crystal	symmetry	functional	formation energy [eV per atom]
Mg3Be4P4S	R-3m	r2SCAN+rVV10	-0.76
Ra₅Pb₂Te₄	No. 166	optB86b-vdW	-1.36